DFT results

Task: estimate the MACE-MPA-0 (machine-learned potential) result for LaIrCoO<sub>6</sub> [No. 149].
Answer: K<sub>0</sub> 117 GPa

Q: What does SevenNet-0 (machine-learned potential) give for PdRuF6 [R-3]?
A: The K<sub>0</sub> is 17 GPa.

Q: What does PBEsol give for Ti2Nb2C3 [I4/mmm]?
A: The K<sub>0</sub> is 243 GPa.

Task: estimate the SevenNet-l3i5 (machine-learned potential) result for Ta2ZrGe6 [C222].
Answer: K<sub>0</sub> 126 GPa

Task: estimate the PBEsol result for GaB<sub>3</sub>P<sub>2</sub>Sb<sub>2</sub> [No. 35].
Answer: K<sub>0</sub> 107 GPa

Q: What does SevenNet-0 (machine-learned potential) give for HgZn<sub>4</sub>Te<sub>5</sub> [No. 119]?
A: The K<sub>0</sub> is 41 GPa.

Q: What does r2SCAN give for CuCdGaTe3 [Cm]?
A: The K<sub>0</sub> is 49 GPa.

Task: estimate the PBEsol result for Cs<sub>2</sub>LiWF<sub>6</sub> [No. 225].
Answer: K<sub>0</sub> 42 GPa